Simulation summary

rev-vdW-DF2 run on the reaction CH3C(O)CHC(CH2)O* + O* → CH2C(O)CHC(CH2)O* + OH* on Ru(10-15) (remark: this method missed its lab check) finished: barrier height from the separately adsorbed reactants = 1.33 eV
RPBE//rev-vdW-DF2 run on reaction Mo(CH2CHCH2)Cp(CO)2* + O* → Mo(CH2CHCH2)Cp(CO)* + CO2* on Mo(321) (remark: the barrier may be far too high, as the path may not begin at the reactant's lowest pose; only an estimate, as no saddle converged) finished: barrier height from the separately adsorbed reactants = 3.07 eV
rev-vdW-DF2 run on surface reaction BH3(ads) + F(ads) → BH2(ads) + HF(ads) on Ir(111) bearing 7.8 preadsorbed F per nm², 1.03 nm² cell (remark: this method missed its lab check on clean surfaces' barriers) finished: barrier height from the separately adsorbed reactants = 0.59 eV, ΔΔE_TS (covered − clean, each vs. gas phase) = 0.10 eV
optB88-vdW//rev-vdW-DF2 run on surface reaction SiH4(ads) + Cl(ads) → SiH3(ads) + HCl(ads) on Rh(111) bearing 4.0 preadsorbed Cl per nm², 1.01 nm² cell (remark: the same calculation in rev-vdW-DF2 missed its lab check on clean surfaces' barriers; an adsorbed state may be short-lived; it may split as it lands; the saddle has no imaginary mode on a rigid slab; a lower path, on which other bonds change too, may exist; DFT didn't follow the whole path) finished: barrier height from the separately adsorbed reactants = 0.18 eV
rev-vdW-DF2 run on CH2C* + O* -> CHC* + OH* on Cu (111) (remark: this method missed its lab check) finished: barrier height from the separately adsorbed reactants = 0.75 eV
RPBE//rev-vdW-DF2 run on step TiHF3* + H* → TiF3* + H2* on the Al-terminated γ-TiAl(110) surface (remark: the saddle is only one stage's, and another may be higher; DFT didn't follow the whole path) finished: barrier height from the separately adsorbed reactants = 1.26 eV
r2SCAN+rVV10//rev-vdW-DF2 run on reaction Ta(CH3O)* + H* → Ta* + CH3OH* on N-terminated ε-TaN(10-11) (remark: the same calculation in rev-vdW-DF2 missed its lab check; only an estimate, as no saddle converged) finished: barrier height from the separately adsorbed reactants = 3.31 eV
optB88-vdW//rev-vdW-DF2 run on CH3NC(CH3)NC* + O* -> CH2NC(CH3)NC* + OH* on Ni (111) (remark: the same calculation in rev-vdW-DF2 missed its lab check) finished: barrier height from the separately adsorbed reactants = 1.24 eV
optB88-vdW//rev-vdW-DF2 run on reaction NH3* + Cl* → NH2* + HCl* on Ru/Si-terminated CsCl-type RuSi(110) (remark: the same calculation in rev-vdW-DF2 missed its lab check) finished: barrier height from the separately adsorbed reactants = 1.29 eV
rev-vdW-DF2 run on reaction Rh(acac)* + H* → Rh* + Hacac* on Al/Rh-terminated RhAl(110), Hacac: acetylacetone (enol), acac: acetylacetonate (remark: this method missed its lab check; a much lower path may exist; an earlier saddle may be higher) finished: barrier height from the separately adsorbed reactants = 1.74 eV
RPBE//rev-vdW-DF2 run on surface step SiBr* + H* → HBr* + Si* over Si-terminated TaSi2(10-12) (remark: the surface itself rearranges; an earlier saddle may be higher) finished: barrier height from the separately adsorbed reactants = 1.74 eV
optB88-vdW//rev-vdW-DF2 run on the reaction TiF2* + H* → TiF* + HF* on Si-terminated C49-TiSi2(021) (axes a < c < b) (remark: the same calculation in rev-vdW-DF2 missed its lab check; the surface itself rearranges; the saddle is only one stage's, and another may be higher; DFT didn't follow the whole path) finished: barrier height from the separately adsorbed reactants = 1.86 eV
rev-vdW-DF2 run on reaction H2O* + O* → 2 OH* on Al-terminated θ-CuAl2(001) (remark: this method missed its lab check) finished: barrier height from the separately adsorbed reactants = 0.02 eV
optB88-vdW//rev-vdW-DF2 run on reaction Ti(N(CH3)2)2CpN* + H* → Ti(N(CH3)2)CpN* + HN(CH3)2* on N/Ti-terminated TiN(100) (remark: the same calculation in rev-vdW-DF2 missed its lab check) finished: barrier height from the separately adsorbed reactants = 1.02 eV
RPBE//rev-vdW-DF2 run on TiBr2(a) + H(a) → TiBr(a) + HBr(a) on Al3Ti(110) (Al-terminated) finished: barrier height from the separately adsorbed reactants = 1.78 eV
RPBE//rev-vdW-DF2 run on the reaction HF* + O* → OH* + F* on Co(0001) (remark: a lower minimum lies just before the saddle) finished: barrier height from the separately adsorbed reactants = 0.11 eV